Calculations on monoclinic bismuth sesquioxide (structure from r2SCAN relaxation) with DD-RSH-CAM with spin-orbit coupling yield a computed minimum direct energy gap of 3.79 eV. Experiment gives Bi2O3 (β, tetragonal, P-421c) a band gap of 2.58 eV.